[LAK] 6R-calcium disilicide [R-3m, no. 166]: DOS within ~0.4 eV of EF = 0.121 states/eV per atom
[DFT (PBEsol)] Sn₂GeSi₉ [P3m1, no. 156], As dopant on a Ge site, 1 in every 4 substituted: DOS within ~0.4 eV of EF = 0.163 states/eV per atom
[DFT (r2SCAN)] AlTa₂Hf₂C₃ [P6₃/mmc, no. 194], Ga dopant on an Al site, x_Ga = 12.5%: DOS within ~0.4 eV of EF = 0.241 states/eV per atom
[DFT (PBEsol)] SrCaPt8B2 [P6/mmm], C substituting for B, 16.7% C: DOS within ~0.4 eV of EF = 0.484 states/eV per atom
[N12] Pd₆ScSb [P4/mmm, no. 123], neutral O at an interstitial site, 32 atoms per supercell: DOS within ~0.4 eV of EF = 0.436 states/eV per atom
[r²SCAN+D3(BJ)] ordered Hf₀.₂₅Zr₀.₇₅Zn₂ [P3m1, no. 156], neutral Zr vacancy (next to 3 Hf, 12 Zn and 1 Zr), 36 atoms per supercell: DOS within ~0.4 eV of EF = 0.798 states/eV per atom
[DFT (r2SCAN)] Zr3Co2In3 [P31m]: DOS within ~0.4 eV of EF = 0.552 states/eV per atom
[AM05] W₅Si₃ (pentatungsten trisilicide) [C2/c, no. 15], Ag dopant on a W site (15-fold site), 1 in every 20 substituted: DOS within ~0.4 eV of EF = 0.559 states/eV per atom